[optB88-vdW//rev-vdW-DF2] the reaction TiI4* → TiI3* + I* on Si-terminated C54-TiSi2(111) precovered with 10.3 Cl per nm², 1.36 nm² cell (remark: the same calculation in rev-vdW-DF2 missed its lab check on clean surfaces' barriers; the surface itself rearranges; the layer rearranges into a lower form than its reference; it may split as it lands; the layer has a lower arrangement that the search missed; counts from the reactant's rearranged layer; the top may be too high, as its layer is in a higher form than the reactant's; may include a further rebuilding of the surface): energy barrier for the surface reaction from the adsorbed initial state = 1.37 eV